DFT results

## bare GaAs(110), Cl atom (bonded to Ta; one of 5 alike) of intact adsorbed TaCl5, coverage 0.74 per nm²
r2SCAN ΔSCF on r2SCAN+rVV10 geometries results
remark: not checked against measurements
ΔE_IS(Cl 2p3/2) relative to Cl bonded to Ta in gaseous TaCl5, averaged over 5 such Cl atoms: -0.16 eV